First-principles data

Crystal; System; Method; Average bond length of Zr [Å]
polar orthorhombic (Pca21) Hf0.5Zr0.5O2 with Sn on 6.25% of the cation sites; (001) film at +2% biaxial strain, one quasi-random Hf15Zr15Sn2O64 cell; r2SCAN+rVV10; 2.154